{"compound": "BiSb3Se6", "system": "2D slab, both in-plane lattice constants changed by +0.75%", "method": "GGA-PBEsol", "calculated band gap [eV]": 0.44}